DFT results

When TiNbMo (Imma) is calculated with DFT (PBEsol), the electronic DOS in a window of about ±0.2 eV centered on the Fermi energy is 1.089 states/eV per atom, the Voigt–Reuss–Hill shear modulus is 57.58 GPa, the E_Hill is 155.9 GPa, the orientationally averaged unscreened plasma frequency is 4.607 eV, the orientationally averaged ρλ figure of merit is 9.933 10⁻¹⁶ Ω m² and the ν (Hill average) is 0.354.
We ran r2SCANh on MgZrIrIn (F-43m) and found that its calculated minimum vertical band gap is 2.014 eV.
We ran optB88-vdW on BaAlZn2 (Fm-3m) (remark: doubtful: it includes the strain energy of another functional's geometry) and found that its E_form is -0.14 eV/atom.
We ran r2SCAN meta-GGA on Ga2AlN3 (I-4m2) (+1.6% uniaxial strain along [110]) and found that its atomic volume is 11.1 Å^3/atom.
We ran B1WC on Cs2KCo3Se6 (C2/m) (under biaxial strain of +1.2% in the (100) plane) and found that its calculated bandgap is 1.51 eV.
When NiTaO4 (F222) (on the lattice of FeTaO4) is calculated with r2SCAN meta-GGA, the mean distance to the closest neighbouring atom is 1.976 angstrom and the mean bond length between the Ni site and its 6 nearest neighbours is 2.014 angstrom.
When BaCdAu2Zn (F222) is calculated with vdW-DF-C09, the atomic volume is 23.6 Å^3/atom.
When Na2AgAsSe4 (I-4) (in the Na2AgAsS4 lattice) is calculated with HSE06 hybrid DFT, the calculated minimum vertical band gap is 1.205 eV.
When BaLa2TiO6 (R3) is calculated with MACE-MPA-0+D3(BJ) (machine-learned potential), the bulk modulus B_0 is 101 GPa.
When HfIn2Zn (I-4m2) is calculated with OFR2, the electronic DOS in a window of about ±0.2 eV centered on the Fermi energy is 0.631 states/eV per atom and the mean Fermi velocity ⟨v_F⟩ is 5.130 10⁵ m/s.
We ran r2SCAN meta-GGA on SrLa2InN (P4/mmm) and found that its E_form is -0.93 eV/atom.
When NbRh2Cu (P4/mmm) is calculated with SevenNet-0 (machine-learned potential), the lowest optical phonon frequency at Γ (imaginary shown as negative) is 88.72 cm^-1.
We ran LDA (VWN) on Ta7Pt (I4/mmm) (-1.5% [100] uniaxial strain) and found that its electronic DOS in a window of about ±0.2 eV centered on the Fermi energy is 0.701 states/eV per atom.
When FeCoNi2 (P4/mmm) (under biaxial strain of -2% in the (001) plane) is calculated with r2SCAN meta-GGA, the strain component in the direction normal to (001) is 1.919 %.
We ran SevenNet-l3i5 (machine-learned potential) on TaNb2V2N5 (P3m1) and found that its lowest optical phonon frequency at Γ (imaginary shown as negative) is 30.92 cm^-1.
When KTlTe2 (I4/mcm) is calculated with r2SCAN+D3(BJ), the atomic volume is 34.4 Å^3/atom.
We ran HSE06 hybrid DFT on ZnMoO4 (P21/c) (-0.5% biaxial strain in the (001) plane) and found that its calculated bandgap is 5.79 eV. In experiments on unstrained ZnMoO4 (wolframite, P2/c), the band gap is 3.22 eV.
We ran SevenNet-0 (machine-learned potential) on CrZrAs2 (P-3m1) and found that its C44 is 86.74 GPa, its ω_max(Γ) of the simulation cell is 245.6 cm^-1, its ν (Hill average) is 0.321, its aggregate compressional wave velocity V_P is 5.279 km/s, its shear sound speed (polycrystalline) is 2.710 km/s and its Debye temperature from elastic wave velocities is 339.5 K.
When TiCr2 (Fd-3m) (+1% strain along [111], no Poisson relaxation) is calculated with EV93, the electronic DOS in a window of about ±0.2 eV centered on the Fermi energy is 0.525 states/eV per atom.
When AlNbO4 (F-43m) is calculated with DFT-LDA, the E_form is -2.94 eV/atom.
When TaRh2 (Cmmm) (under biaxial strain of +1.6% in the (001) plane) is calculated with r2SCAN-L, the atomic volume is 15.4 Å^3/atom.
We ran r2SCAN meta-GGA on Ba2Mg2SeS3 (Pmm2) and found that its orientationally averaged electronic relative permittivity ε_r,∞ is 4.716 and its mean long-wavelength refractive index is 2.172.
We ran HSE06 hybrid DFT on Sr2CuGe (Amm2) (remark: doubtful: it includes the strain energy of another functional's geometry) and found that its E_form is -0.34 eV/atom.
We ran rVV10 on Ti2HgCl4 (C2/m) (remark: doubtful: the gap is so narrow that the bands may be inverted) and found that its harmonic mean of the directional hole effective masses is 1.381 m_0.